{"formula": "As2 Mg6 N1 P1", "sg": "Fm-3m", "xc": "GAM", "bulk modulus K [GPa]": 62}
{"formula": "In1 Rh1 Ru1 Sn1", "sg": "F-43m", "xc": "HSE06", "bulk modulus K [GPa]": 185}
{"formula": "Cu4 Li1 Nb1", "sg": "F-43m", "xc": "PET-OMat-S (machine-learned potential)", "bulk modulus K [GPa]": 113}
{"formula": "Mo3Co", "sg": "Pm-3n", "xc": "r2SCAN", "remark": "doubtful", "bulk modulus K [GPa]": 253}
{"formula": "Ni1 Si1 Ta1", "sg": "P-62m", "xc": "PBEsol", "bulk modulus K [GPa]": 229}
{"formula": "B1 C1 K1", "sg": "P6₃/mmc", "xc": "PET-OMAD-S (machine-learned potential)", "bulk modulus K [GPa]": 112}
{"formula": "MgZrRhZn", "sg": "F-43m", "xc": "PET-OMat-S (machine-learned potential)", "bulk modulus K [GPa]": 111}
{"formula": "Ga1 Li1 Mg1 O3", "sg": "Imm2", "xc": "PBEsol", "bulk modulus K [GPa]": 148}
{"formula": "Mg5 Ni1 O6", "sg": "C2/m", "xc": "PET-OMat-S (machine-learned potential)", "bulk modulus K [GPa]": 159}
{"formula": "F6 Ga1 Rb1 Sn1", "sg": "P1", "xc": "r2SCAN", "remark": "doubtful", "bulk modulus K [GPa]": 22}
{"formula": "monoclinic aluminium niobate", "xc": "PET-OMAD-S (machine-learned potential)", "bulk modulus K [GPa]": 179}
{"formula": "BeHgMg2Se4", "sg": "R3m", "xc": "MACE-MPA-0 (machine-learned potential)", "bulk modulus K [GPa]": 50}